[r²SCAN] cubic Y3Au3Sb4 (space group I-43d), (100) surface, outermost layer half a layer of Y2Au2, subsurface 2 Sb: work function = 4.44 eV
[r²SCAN] cubic Sr6TaO8 (space group Fm-3m), (100) surface, outermost layer Sr2TaO4, subsurface O: work function = 2.40 eV
[r²SCAN] Rh3PtGe4 (space group Pm), (001) surface, ending in Ge over Rh: work function = 4.67 eV
[r²SCAN] Sc5Co4Ni (space group P4/mmm), (100) surface, ending in Co2Ni (out of Co4Ni) over 5 Sc: work function = 3.90 eV